DFT results

When a Pb-on-Ir substitution in Ir1 Mo3 (Pm-3n, No. 223) (with 25% lead) is calculated with r2SCAN, the DOS near EF (about ±0.4 eV) is 0.864 states/eV per atom.

We ran r2SCAN+rVV10 on a neutral Ir-on-Ni antisite (next to 4 Co, 4 Ir and 4 Ni) in Co3 Ir1 Mo1 Ni3 (P-4m2, No. 115) (32 atoms per supercell) and found that its DOS near EF (about ±0.4 eV) is 0.956 states/eV per atom, its spin polarization near the Fermi level is -8.67 %, its total spin magnetic moment of the cell is 26.06 Bohr magnetons and its maximum local spin moment is 1.792 Bohr magnetons.